Simulation summary

Within DFT-r2SCAN, Rh2Cu5 (space group C2/c) is found to have a lattice constant a of 11.45 Å, a lattice constant b of 4.455 Å, a lattice constant c of 6.739 Å, a density of 10.13 g/cm³, a mean distance to the nearest neighbour of 2.537 Å and a β of the conventional cell of 93.27 °. A slab cut parallel to the (001) plane of La2Ni3Si2 (~12 Å thick, indexed on the ordered crystal's axes, outermost Ni replaced by Pt) was studied in EV93, where its density of states within about 0.2 eV of the Fermi level equals 0.632 states/eV per atom. La_Sr in Sr2Pd6BSi (space group R-3m) (1 out of 8) was studied in DFT-PBEsol, where its substitution energy equals -0.67 eV. MgCu2O3 (space group Pmmn) was studied in DFT-HSE06 (remark: doubtful: it includes the strain energy of another functional's geometry), where its formation energy equals -1.16 eV per atom. PdFeOTe(101) surface (space group P4/nmm) (slab thickness = 3.5 Å) was studied in DFT-HSE06, where its calculated band gap equals 0.00 eV. Within r2SCAN+D3(BJ), Au3CuIn2Sn6 (space group P-3m1) is found to have a volume of 23.8 Å³ per atom. Within HISS+SOC, the (110) surface of RbNa4I5 (space group C2/m) (8.8 Å film) is found to have an electron affinity of 2.08 eV. VCuAl (space group I4mm) was studied in DFT-HSE06, where its density of states within about 0.4 eV of the Fermi level equals 0.386 states/eV per atom. Within r2SCAN+D3(BJ), S_Se (site 5 of 5) in SnPt4Se10 (space group P-3m1) (with 10% sulfur) is found to have a lattice constant a of 3.728 Å, a lattice constant c of 27.11 Å, a mean distance from the doped site to its 3 nearest neighbours of 2.444 Å and a change in volume per atom of -1.241 %. Within r2SCAN+SOC, AlPt27Pd4 (space group Pm-3m) is found to have a density of states within about 0.4 eV of the Fermi level of 1.244 states/eV per atom. InGeTe3 (space group P-31m) was studied in rVV10, where its formation energy equals -0.16 eV per atom. Within r2SCAN+rVV10, W2O3IBr3 (space group Cm) is found to have an energy of mixing from W2O3I4 and W2O3Br4 in the C2/m structure of -10.99 meV/atom. A neutral Pt vacancy in MgPtSn (space group F-43m) (24-atom cell) was studied in DFT-r2SCAN, where its density of states within about 0.4 eV of the Fermi level equals 0.415 states/eV per atom. Within PET-OMat-S (machine-learned potential), ZnHg3SSeTe2 (space group Fmm2) is found to have a volume of 30.8 Å³ per atom. wurtzite LiBr(10-10) surface (space group P63mc) (slab thickness = 10.7 Å) was studied in DFT-PBEsol, where its mean distance to the nearest neighbour equals 2.455 Å, its distance between the film's outermost nuclei equals 8.592 Å and its shortest distance between two atoms equals 2.392 Å. Neutral Va_Ru in RuNi6Cu (space group P4/mmm) (supercell size: 32 atoms) was studied in DFT-r2SCAN, where its density of states within about 0.4 eV of the Fermi level equals 1.013 states/eV per atom, its spin polarisation near the Fermi level equals -43.96 %, its net spin moment of the cell equals 20.42 μB and its largest spin moment on one atom equals 1.684 μB. Within DFT-r2SCAN, KNa4I5 (space group Immm) is found to have a formation energy of -1.63 eV per atom. Cl_S (site 1 of 4) in Hf3Zr2S8Te2 (space group P-3m1) (1 out of 32) was studied in r2SCAN+D3(BJ), where its substitution energy equals -0.01 eV. Y3Zr2N4 (space group P-3m1) was studied in r2SCAN-L, where its density of states within about 0.4 eV of the Fermi level equals 0.403 states/eV per atom. Neutral Zr_Ti in ZrTiTe4 (space group P2/m) (relative to the pure elements, supercell of 24 atoms) was studied in r2SCAN+D3(BJ)-ATM, where its formation energy equals -0.72 eV. Ca_In (11-fold site) in Pd2In3 (space group P-3m1) (1 out of 18) was studied in DFT-r2SCAN, where its density of states within about 0.4 eV of the Fermi level equals 0.289 states/eV per atom. Pt_Fe in FeNi5 (space group Amm2) (1 out of 6) was studied in PET-OMat-S (machine-learned potential), where its substitution energy equals 0.03 eV. NbSe4 (space group P4/mcc) was studied in mBEEF (remark: doubtful: it includes the strain energy of another functional's geometry), where its formation energy equals -0.46 eV per atom. Within DFT-PBEsol, BaMnP2Se8(10-10) surface (space group P-3) (slab thickness = 15.8 Å) is found to have a calculated band gap of 0.30 eV.